Computed values

unsupported 6-cation-layer (101) slab cleaved from ferroelectric o-ZrO2 (Pca21), bulk polarization along c, pristine surfaces
functional: r2SCAN+rVV10
remark: not checked against measurements; it may have no barrier to the lower form; only metastable
average M–O_2c bond length on the negative polar face: 2.00 Å
average Bader charge of 2-fold cation-coordinated oxygen at the negatively polarized surface: -1.25 e
average M–O_3c bond length on the negative polar face: 2.15 Å
average Bader charge of 3-fold cation-coordinated oxygen at the negatively polarized surface: -1.31 e

suspended 4-cation-layer-thick membrane cut parallel to the (010) plane of polar orthorhombic HfO2 (Pmn2_1), pristine surface, indexed using lattice parameters 3.4, 5.1 and 3.8 Å
functional: r2SCAN+rVV10
remark: not checked against measurements
average bond length of 2-fold coordinated surface O: 1.98 Å
mean QTAIM charge of surface O with 2 nearest-neighbour cations: -1.25 e
average bond length of 4-fold coordinated surface O: 2.21 Å
mean QTAIM charge of surface O with 4 nearest-neighbour cations: -1.35 e

unsupported 8-cation-layer (100) slab cleaved from ferroelectric o-Hf0.5Zr0.5O2 (Pca21), bare faces, alternately stacked Hf and Zr planes, polar direction parallel to c
functional: r2SCAN+rVV10
remark: not checked against measurements
average M–O_2c bond length on the negative polar face: 2.02 Å
average Bader charge of 2-fold cation-coordinated oxygen at the negatively polarized surface: -1.27 e
average M–O_3c bond length on the negative polar face: 2.08 Å
average Bader charge of 3-fold cation-coordinated oxygen at the negatively polarized surface: -1.31 e
average M–O_4c bond length on the negative polar face: 2.23 Å
average Bader charge of 4-fold cation-coordinated oxygen at the negatively polarized surface: -1.35 e

substrate-free ultrathin film of anatase-type TiO2 (parent space group I41/amd, (101) orientation, 6 cation layers), pristine surface, (2×1) cell
functional: r2SCAN+rVV10
remark: not checked against measurements
average bond length of 2-fold coordinated surface O: 1.83 Å
mean QTAIM charge of surface O with 2 nearest-neighbour cations: -1.03 e
average bond length of 3-fold coordinated surface O: 1.97 Å
mean QTAIM charge of surface O with 3 nearest-neighbour cations: -1.21 e